CrS (P63/mmc), +2.4% biaxial strain in the (0001) plane by BEEF-vdW → strain energy Es 5.192 meV atom⁻¹, average in-plane stress (σxx + σyy)/2 (tensile > 0) 2.173 GPa
rhombohedral Cd3ZnS2Te2 (R3m), biaxially strained by -0.5% in the (0001) plane by DFT (PBEsol) → strain energy Es 0.400 meV atom⁻¹, average in-plane stress (σxx + σyy)/2 (tensile > 0) -0.460 GPa
monoclinic C10H8N6 (P21/c), [100], [010] shear strain component = +2.25% by r2SCAN+D3(BJ) → strain energy Es 0.116 meV atom⁻¹, stress in shear 0.174 GPa
triclinic C7H6ClNO4S (P-1), uniaxial strain ε = -1.5% along [001] by rVV10 (remark: doubtful: the cell may not be fully relaxed) → strain energy Es 0.121 meV atom⁻¹, tension-positive uniaxial stress -0.216 GPa